Computed values

Cu₄In₃Sn₃ in P3m1 by DFT (PBEsol) (remark: doubtful) -> density of states within about 0.2 eV of the Fermi energy 0.304 states/eV per atom